Simulation summary

When TaNb2Au3 (P4/mmm) is calculated with PBEsol+SOC (remark: doubtful: it includes the strain energy of another functional's geometry), the enthalpy of formation is -0.1 eV/atom.
We ran LDA on tetragonal copper zinc germanium selenide (Cu2ZnGeSe4) (I-4, No. 82) (remark: doubtful: it includes the strain energy of another functional's geometry) and found that its enthalpy of formation is -0.3 eV/atom.